Calculated properties

| crystal | symmetry | case | method | frequency below which heat is carried (50%) [cm-1] | frequency below which heat is carried (90%) [cm-1] |
|---|---|---|---|---|---|
| matlockite-type BaClF | - | 600 K | r2SCAN meta-GGA | 52 | 132 |
| CaZn2Ti2O7 | Imm2, no. 44 | 600 K | r2SCAN meta-GGA | 74 | 345 |
| Ba3BAsS7 | Pnma, no. 62 | 300 K | r²SCAN+rVV10 | 33 | 122 |
| BiScSe3 | P21/m | at 300 K | r²SCAN+rVV10 | 27 | 110 |
| Sr2SiO3Cl2 | I4/m, no. 87 | 300 K | r2SCAN meta-GGA | 39 | 156 |
| HgI2-type ZnCl2 | - | 300 K | r²SCAN+rVV10 | 56 | 103 |
| ferrotapiolite (FeTa2O6) | - | 300 K | r²SCAN+U | 70 | 249 |
| Co2Pd2O7 | Fd-3m, no. 227 | 300 K | r²SCAN+U | 85 | 232 |
| SrCaMnGaO5 | C2, no. 5 | 600 K | r²SCAN+U | 63 | 311 |
| ZnNiScO4 | C2/c, no. 15 | 600 K | r²SCAN+U | 67 | 200 |
| Ti2ZnN | P63/mmc | at 300 K | r2SCAN meta-GGA | 88 | 232 |
| ZnSiP | C2/m, no. 12 | 300 K | r2SCAN meta-GGA | 111 | 213 |
| BaBiRuO6 | P312, no. 149 | 600 K | r2SCAN meta-GGA | 51 | 145 |
| spinel Tm2MgSe4 | - | 600 K | r²SCAN+rVV10 | 28 | 76 |
| Ba2CaIn2P4 | C2/m, no. 12 | 600 K | r²SCAN+rVV10 | 42 | 118 |
| Cu2HgSiTe2Se2 | C2 | at 300 K | r²SCAN+rVV10 | 21 | 76 |
| InAs | - | 600 K | r²SCAN+rVV10 | 36 | 77 |
| BaBe2Si2O7 | Pmn21 | at 600 K | r2SCAN meta-GGA | 96 | 518 |
| KCuO2 | Cmcm | at 600 K | r2SCAN meta-GGA | 138 | 359 |
| Ba3AlN3 | P63/m, no. 176 | 600 K | r2SCAN meta-GGA | 34 | 201 |
| YMgGaS4 | Imma, no. 74 | 300 K | r2SCAN meta-GGA | 49 | 126 |
| BaMnB2O5 | P21/c | at 600 K | r²SCAN+U | 44 | 125 |
| 6H-perovskite Ba3ZnSb2O9 | - | 300 K | r2SCAN meta-GGA | 71 | 353 |
| Zn2Ge3O8 | P4332 | at 600 K | r2SCAN meta-GGA | 47 | 95 |
| MgS | R3m, no. 160 | 300 K | r2SCAN meta-GGA | 91 | 168 |
| Ca5MnO6 | C2/m, no. 12 | 300 K | r²SCAN+U | 100 | 319 |
| Na2WO4 | Fd-3m | at 600 K | r2SCAN meta-GGA | 57 | 363 |
| CaZr2TeO8 | Cmmm, no. 65 | 600 K | r2SCAN meta-GGA | 82 | 276 |
| CdGeO3 ilmenite | R-3, no. 148 | 300 K | r2SCAN meta-GGA | 59 | 183 |
| CsTi2Cl7 | P21/m | at 300 K | r²SCAN+U+rVV10 | 33 | 289 |
| Sr2YNbO6 | P21/c | at 600 K | r2SCAN meta-GGA | 59 | 221 |
| Sr3Ga2O6 | I4/mmm | at 600 K | r2SCAN meta-GGA | 79 | 349 |